- Co3PtSi4 (R3), [11-20]–[0001] shear strain: +2.25%: PET-OMat-S (machine-learned potential) strain energy 1.305 meV per atom, τ_shear 1.582 GPa
- SrPbCuO3 (Imm2), at 10 GPa: PBE+D3 near-Fermi-level density of states (DOS, window half-width ≈ 0.2 eV) 0.129 states/eV per atom